Computed values

Ni3CuS8 (nickel copper sulfide) in R-3, rhombohedral / r2SCAN / electronic density of states near the Fermi level (within about 0.4 eV): 0.603 states/eV per atom